Computed values

DFT-PBEsol run on Ga-substituted Pbca ZrO2 (antipolar orthorhombic), Ga/(all cations) = 12.5%, compensating O vacancy site fraction = 3.12%, in-plane cell vectors of the polar phase's (001) plane scaled by -2% biaxial strain, own orientation of lowest energy, one special quasi-random Zr28Ga4O62 cell (remark: not checked against measurements) finished: energy relative to the monoclinic film = 37.6 meV per formula unit
HSE06 on r2SCAN+rVV10 geometries run on antipolar orthorhombic (Pbca) HfO2 with La on 12.5% of the cation sites and compensating vacancies on 3.12% of the O sites, clamped to the polar phase's (111) plane at +2% biaxial strain, in its own lowest orientation, one quasi-random Hf28La4O62 cell (remark: not checked against measurements) finished: energy relative to the monoclinic film = -18.4 meV per formula unit
HSE06 on r2SCAN+rVV10 geometries run on lanthanum-doped tetragonal ZrO2 (space group P42/nmc) with La on 12.5% of its cation sites and compensating vacancies on 3.12% of its O sites, in-plane cell vectors of the polar phase's (001) plane scaled by -2% biaxial strain, own orientation of lowest energy, one special quasi-random Zr28La4O62 cell (remark: the same calculation in r2SCAN+rVV10 missed its lab check) finished: energy relative to the monoclinic film = -42.5 meV per formula unit
DFT-PBEsol run on tetragonal HfO2:Al,Nb (P42/nmc, 6.25% Al and 6.25% Nb relative to all cations), in-plane cell vectors of the polar phase's (001) plane scaled by +2% biaxial strain, own orientation of lowest energy, one special quasi-random Hf28Al2Nb2O64 cell (remark: the same calculation in r2SCAN+rVV10 missed its lab check; the tetragonal cell is distorted, and is tetragonal only on average) finished: energy relative to the monoclinic film = 94.8 meV per formula unit